When Ge incorporated on the B sublattice (GeB) in Mg3BN3 (magnesium boron nitride) (P4/mmm) (1/8 substitution) is calculated with TASK (remark: doubtful), the total spin magnetic moment of the cell is 1 Bohr magnetons.
When neutral N at an interstitial site (N_i) in Y8GeAs3Te3 (R-3m) (supercell of 30 atoms) is calculated with r2SCAN meta-GGA, the largest host-atom relaxation distance is 0.412 Å.